Computed values

La3Si6N11 (P4bm) by derived from first-order quasi-harmonic phonons in HSE06 (with r²SCAN's k-mesh correction) -> thermoelastic relaxation strength Δ_TE (HSE06, T = 300 K) 1.97 parts per thousand
Mg2Sn2AsP3 (C2) by hybrid DFT (HSE06) -> calculated smallest direct gap 1.92 eV